Calculated properties

## SrMgSeTe in #160, (112̄0)-oriented surface, 8.7 Å film
vdW-DF-cx results
remark: doubtful: it includes the strain energy of another functional's geometry
surface energy per unit area: 0.66 J m-2

## SnSi₃C₄ in #156, (112̄0)-oriented surface, 6.4 Å film
DFT-LDA results
remark: doubtful: it includes the strain energy of another functional's geometry
surface energy per unit area: 2.44 J m-2

## hexagonal CrSi₂, (0001)-oriented surface, 4.2 Å film
r2SCAN meta-GGA results
surface energy per unit area: 1.76 J m-2

## PdNiAgIn₂ in #156, (112̄0)-oriented surface, 4.4 Å film
DFT (PBEsol) results
surface energy per unit area: 1.10 J m-2

## ScAlN₂ in #59, (010)-oriented surface, 6.5 Å film
PET-OMat-S (machine-learned potential) results
surface energy per unit area: 1.00 J m-2

## Sc₂O₃ in #12, (100)-oriented surface, 5.6 Å film
rigid-ion Morse (force field) results
surface energy per unit area: 1.48 J m-2

## WMoSi₄ in #65, (010)-oriented surface, 15.6 Å film
DFT (PBEsol) results
surface energy per unit area: 2.73 J m-2

## CoNiGeSi in Pmm2, (110) surface, 8.9 Å film
DFT (PBEsol) results
surface energy per unit area: 1.25 J m-2

## PtNi₄Al₅ in #123, (110)-oriented surface, 4.1 Å film
PET-OMat-S (machine-learned potential) results
surface energy per unit area: 1.49 J m-2

## Pb4SnSe5 in R-3m, (010) surface, 4.3 Å film
DFT-LDA results
surface energy per unit area: 0.34 J m-2

## NbW3Ti2C6 in C2/m, (010) surface, 9.2 Å film
PET-OMAD-S (machine-learned potential) results
surface energy per unit area: 3.00 J m-2

## YPb₂TaO₆ in #38, (010)-oriented surface, 12.4 Å film
DFT (PBE) results
surface energy per unit area: 0.55 J m-2